Computed values

Calculations on Co7As (Fm-3m) (double counting: fixed, bands: r2scan, kelvin: 600) with r²SCAN+DMFT at 600 K with a fixed double counting, paramagnetic, with an assumed rate for phonons (remark: with mostly assumed scattering) yield a Seebeck coefficient S at T = 600 K from dynamical mean-field theory of 17 μV K⁻¹.
Calculations on L12 FeNi$_{3}$ (Pm$\bar{3}$m) (double counting: fixed, bands: r2scan, kelvin: 600) with r²SCAN+DMFT at 600 K with a fixed double counting, paramagnetic, with an assumed rate for phonons (remark: sensitive to the assumed scattering) yield a Seebeck coefficient S at T = 600 K from dynamical mean-field theory of 30 μV K⁻¹.